First-principles data

## gaseous TeO2(OH), name: hydroxodioxotellurium
G0W0@ωB97X-D3(BJ)//ωB97X-D3(BJ) results
remark: not checked against measurements
ionization energy of occupied level 1, counted from the highest, degenerate levels grouped: 10.8 eV
ionization energy of occupied level 2, counted from the highest, degenerate levels grouped: 11.2 eV
ionization energy of occupied level 3, counted from the highest, degenerate levels grouped: 12.4 eV
ionization energy of occupied level 4, counted from the highest, degenerate levels grouped: 12.4 eV
ionization energy of occupied level 5, counted from the highest, degenerate levels grouped: 12.6 eV
ionization energy of occupied level 6, counted from the highest, degenerate levels grouped: 12.9 eV